DFT results

[r2SCAN+rVV10] a-SiO2 surface at a coverage of 4.1 OH/nm², band of the antisymmetric Si-O stretch of O bonded to two Si (mixed with the Si-O stretch of OH bonded to Si; bend of OH bonded to Si; the lower in wavenumber of 2 such; 2 modes per cell) at the reacting site after the step O-H* + O-Si(nPr)Cl2* → (O)2Si(nPr)Cl* + HCl (earlier: Si(nPr)Cl3 binds at O-H and loses Cl as HCl), 1.5 nm² cell (remark: not checked against measurements; one small patch, and a learned potential made the glass; the product may have lower forms): surface-normal component of the infrared intensity per cell = 58 km/mol